Calculated properties

Formula, Case, Functional, Remark, Result
the reaction Si2H6* → 2 SiH3* on Si-terminated Mo3Si(110) precovered with 7.4 Br per nm², 1.35 nm² cell, rev-vdW-DF2, "this method missed its lab check on clean surfaces' barriers; the layer rearranges into a higher form than its reference, and a lower one may exist; an adsorbed state may be short-lived; the saddle has no imaginary mode on a rigid slab; the saddle is mainly another motion than the bond's breaking", reverse activation barrier from the separately adsorbed products 2.38 eV
β-Si3N4(0001) with 6.0 NH2 and 6.0 NH per nm², "band of the rock of NH2 bonded to Si (mixed with the wag of NH2 bonded to Hf and Si; the highest in wavenumber of 3 such; one mode per cell) at the reacting site after the step N-HfCl(NH2)2* + NH3 → N-Hf(NH2)3* + HCl (earlier: HfCl4 binds at N-H and loses Cl as HCl, then NH3 replaces the grafted group's Cl with NH2, releasing HCl (twice)), 1.5 nm² cell", PBEsol, such values missed their lab check in r2SCAN+rVV10; the product may have lower forms, band position (harmonic approximation) 966 cm-1